Q: What does DD-PBE0 on HSE06 geometries give for vanadium (V, which isn't a vacancy) on Si's site next to interstitial F in 4H-SiC (space group P63mc) (4H polytype, charge -1, spin 1/2, on the hexagonal site of Si, about Cs symmetry) (remark: a mean over unlike nuclei or directions)?
A: The net spin magnetization summed over all C sites is -0.07 electrons, the net spin magnetization summed over all F sites is 0.01 electrons, the net spin magnetization summed over all Si sites is 0.07 electrons and the net spin magnetization summed over all V sites is 0.99 electrons.